Adsorbed atomic P on the (111) surface of Cu in No. 225 (unreconstructed, with the A step (close-packed, with a square microfacet), on the vicinal (557) surface with terraces 12.4 Å wide, one P per 7.6 Å of step) was studied in r2SCAN+rVV10 on rescaled PBEsol geometries (remark: this method missed its lab check), where its terrace-to-step segregation energy (lowest-energy site on each, positive for enrichment at steps) equals 0.95 eV, its ΔE_step per unit step length (P, terrace → step) equals -126 meV/Å, its dilute-limit Boltzmann estimate of log10(best step site occupancy/best terrace site occupancy) at 25 °C equals 16.1, its dilute-limit Boltzmann estimate of log10(best step site occupancy/best terrace site occupancy) at 200 °C equals 10.1 and its dilute-limit Boltzmann estimate of log10(best step site occupancy/best terrace site occupancy) at 400 °C equals 7.1. An N atom (in C8H24N4Ta; bonded to 2 C and Ta; N-C 1.45 Å, N-Ta 1.97 Å; one of 3 alike) of the adsorbed product of the step Ge-H* + Ta(NMe2)5 → Ge-Ta(NMe2)4* + HNMe2 on Ge(100)-(2×1), with one H on each dimer atom (coverage 0.78 per nm²) was studied in HSE06 ΔSCF on r2SCAN+rVV10 geometries (remark: its lab check passed, but had no case like this; the product may have lower forms), where its N 1s BE (vs. E_vac of the adsorbate-free surface, one-point calibration to experiment) equals 403.32 eV. an intermediate of the gas-phase insertion MoBr4 + SiF2 → Mo(SiBrF2)Br3 (triplet, with both the old and the new bonds) was studied in ωB97X-D3(BJ), where its Mo–Br distance (bond broken in the reaction) equals 2.56 angstrom, its Mayer bond order (MBO) of the Mo–Br bond cleaved during the reaction equals 0.70, its separation of the molybdenum and silicon atoms between which the reaction forms a bond equals 2.41 angstrom, its Mayer bond order of the Mo–Si bond formed in the reaction equals 0.94, its separation of the silicon and bromine atoms between which the reaction forms a bond equals 2.39 angstrom and its Mayer bond order of the Si–Br bond formed in the reaction equals 0.71. Within ωB97M-V//r2SCAN+rVV10, the ligand transfer F* + HBr → Br* + HF, which hands Br to a top Si atom (originally bonded to 3 O and 1 F) on α-cristobalite SiO2(101) with 4.9 F per nm² (1.63 nm² cell) (remark: not checked against measurements) is found to have an adsorption energy of the reactant in the initial state, negative when bound of -0.23 eV, a net reaction energy including product desorption, relative to the separated reactants of 0.57 eV, a reaction energy before product desorption, relative to the separated reactants of 0.38 eV and a desorption energy (E_des) of the gas-phase product of 0.18 eV. Within r²SCAN, the 14 O atoms (those within 4 Å of the defect) at an O vacancy (charge +2; the missing O was bonded to 2 In and 1 Ga; nearest metals In at 2.0 Å, Ga at 2.1 Å, Ga at 2.5 Å, In at 2.7 Å and Ga at 3.3 Å) in a-InGaZnO4 (cooling rate 3 K/ps) (remark: not checked against measurements; a learned potential made the glass; without the cell's charged background, about 0.2 eV higher per unit of positive charge) is found to have an average initial-state O 1s BE shift vs. the same atoms in the defect-free cell of 0.10 eV. the gas-phase ligand exchange SiH2(CH3)(N(CH3)2) + SiH4 → SiH3N(CH3)2 + SiH3CH3 was studied in ωB97X-D3(BJ), where its internuclear separation of the reacting Si–C bond in the first reactant equals 1.87 angstrom, its Mayer bond order of the first reactant's reacting silicon–carbon bond equals 1.10, its Si partial charge in the first reactant (Hirshfeld scheme) equals 0.36 e, its Si–H interatomic distance for the bond undergoing reaction in the second reactant equals 1.48 angstrom, its Mayer bond order of the reacting Si-H bond in the second reactant equals 0.96 and its Hirshfeld charge of the silicon atom in the second reactant equals 0.29 e. The reaction Ta(NMe2)5 → Ta(NMe2)4* + NMe2* (dissociative adsorption) on bare W(110) (1.13 nm² cell) was studied in rev-vdW-DF2//r2SCAN+rVV10 (remark: not checked against measurements), where its reaction energy relative to the separated reactants, product at the best site found equals -4.03 eV. the reaction in water in which HF and H3O⁺ jointly split the Ge–N bond of a GeF3-NH2 cluster mimicking an oxidized germanium nitride surface (3 further explicit waters, etchant at 1 mol/L, its parts already together, associative path) was studied in ωB97M-V/SMD//B3LYP-D4 (remark: this method missed its lab check), where its in vacuo electronic energy contribution to the free energy of activation at 25 °C equals 161.2 kJ/mol, its continuum solvation contribution to the Gibbs energy of activation at 25 °C equals -59.9 kJ/mol, its zero-point energy contribution to the Gibbs free energy of activation at 25 °C equals -2.8 kJ/mol, its ΔH_therm contribution to ΔG‡(25 °C) equals -0.3 kJ/mol and its entropic barrier −TΔS‡ at 25 °C equals -1.1 kJ/mol. Within detailed balance with unit sticking on r2SCAN+rVV10//rev-vdW-DF2, NH3 adsorbed on Al-terminated D023-ZrAl3(110) (remark: the same calculation in rev-vdW-DF2 missed its lab check on binding energies) is found to have a log10(k_des/s⁻¹) at 200 °C of 5.0, a log10(k_des/s⁻¹) at 300 °C of 6.7 and a log10(k_des/s⁻¹) at 400 °C of 7.8. gaseous [InF3]2 (name: indium trifluoride dimer) was studied in G0W0@ωB97X-D3(BJ)//ωB97X-D3(BJ) (remark: not checked against measurements), where its binding energy of occupied level 8, counted from the highest, with levels of like energy grouped equals 16.9 eV, its binding energy of occupied level 9, counted from the highest, with levels of like energy grouped equals 18.1 eV, its binding energy of occupied level 10, counted from the highest, with levels of like energy grouped equals 18.5 eV, its binding energy of occupied level 11, counted from the highest, with levels of like energy grouped equals 27.0 eV, its binding energy of occupied level 12, counted from the highest, with levels of like energy grouped equals 27.4 eV and its binding energy of occupied level 13, counted from the highest, with levels of like energy grouped equals 35.9 eV. P trapped at a vacancy of W in WC in P-6m2 (P next to 3 C and 1 W, including the vacancy's formation, P taken from PH3 with release of H2, removed W referred to the pure element) was studied in r²SCAN (remark: not checked against measurements), where its solution energy E_sol excluding zero-point energy equals 5.71 eV and its solution energy E_sol including zero-point energy equals 5.52 eV. Within HSE06+D3(BJ)//r2SCAN+rVV10, a 6-atom Re cluster on monolayer MoTe2 (lowest form found, unreacted with the surface) (remark: the same calculation in r2SCAN+rVV10 missed its lab check; rests on an intact structure that is metastable against reacting with the surface; the program warned about an electronic state) is found to have an average binding energy per atom of the supported cluster, free-atom reference (positive = bound) of 4.45 eV and a dissociation energy into adsorbed 4-atom and 2-atom clusters of 6.45 eV.